Calculated properties

According to HSE06-D3//r2SCAN+rVV10, HBr adsorbed on Ge(100)-(2×1), with one OH and one H on each dimer, and every OH on the same side of the row (coverage 0.78 per nm², intact) (remark: not checked against measurements; at best metastable, as a reacted form is lower in r2SCAN+rVV10) has an adsorption energy (negative if bound) of -0.36 eV. At the r2SCAN+rVV10 level, H2 adsorbed on α-cristobalite SiO2(101) with 4.9 Si-CH3 per nm² (coverage 0.61 per nm², intact) (remark: not checked against measurements) shows an adsorption energy (negative if bound) of -0.05 eV. At the RPA@PBEsol//r2SCAN+rVV10 level, MoOCl4-adsorbed hydroxylated m-HfO2 (-111) surface, 2.3 bridging and 2.3 terminal OH groups/nm² (intact molecule, surface coverage 0.76 nm^-2) (remark: not checked against measurements; partly dissociated, with a bond stretched by over 18%; a bond of the surface opens) shows an adsorption energy (negative if bound) of -2.42 eV. According to ωB97M-V//r2SCAN+rVV10, SiH2(NEt2)2 adsorbed on bare α-Al2O3(0001) (intact molecule, surface coverage 0.73 nm^-2) (remark: not checked against measurements; partly dissociated, with a bond stretched by over 18%) has an adsorption energy (negative if bound) of -3.47 eV. According to HSE06-D3//r2SCAN+rVV10, adsorbed SiH2 on hydroxylated anatase-TiO2(001), 4.7 terminal OH/nm² (intact molecule, surface coverage 0.78 nm^-2) (remark: not checked against measurements; the program warned about an electronic state; the gap nearly closes, so it's sensitive to the cell and method; the real surface's reconstruction is left out; a bond of the surface opens) has an adsorption energy (negative if bound) of -3.80 eV. At the ωB97M-V//r2SCAN+rVV10 level, Mo(NtBu)2(NMe2)2 adsorbed on hydroxylated monoclinic ZrO2(-111), with 4.5 bridging OH per nm² (intact molecule, surface coverage 0.56 nm^-2) (remark: not checked against measurements; a bond of the surface opens) shows an adsorption energy (negative if bound) of -2.41 eV. According to r2SCAN+rVV10, HfF4 adsorbed on Si(100)-(2×1), with one H on each dimer atom (coverage 0.85 per nm², intact) (remark: not checked against measurements) has an adsorption energy (negative if bound) of -0.61 eV. At the rev-vdW-DF2 level, BCl3_ads on ruthenium (0001) (remark: this method missed its lab check) shows an adsorption energy E_ads (negative = bound) of -1.66 eV and a ΔEf (vs. HCl(g), BH3(g), H2(g)) of -4.07 eV. At the RPBE//rev-vdW-DF2 level, Mo((CH3)3CN)2(N(CH3)2)2 adsorbed on Mo(110) precovered with 9.1 NH per nm² (A = 1.75 nm²) (remark: the same calculation in rev-vdW-DF2 missed its lab check on clean surfaces; it may split as it lands) shows an adsorption energy E_ads (negative = bound) of 0.62 eV. According to vdW-DF2, NMe3 adsorbed on bare TiN(100) (intact molecule, surface coverage 0.86 nm^-2) (remark: the same calculation in r2SCAN+rVV10 missed its lab check) has an adsorption energy (negative if bound) of -0.86 eV.